Calculated properties

* rhombohedral Ti2CoNiSi2 (space group No. 160), +1% biaxial strain in the (0001) plane: r²SCAN+rVV10 (remark: doubtful: the average over energy may be far from the value at the Fermi level itself, and can even change the other way) density of states N(E) averaged over approximately EF ± 0.2 eV 0.618 states/eV per atom
* tetragonal TiNbO4 (space group No. 119), +2.25% shear strain between [100] and [001]: SCAN calculated band gap 0.00 eV
* hexagonal SnZnTe2 (space group No. 186): r²SCAN+rVV10 mean atomic volume 33.1 Å³ per atom
* SrLu2HfO6 (space group R-3): DD-RSH-CAM calculated band gap 6.99 eV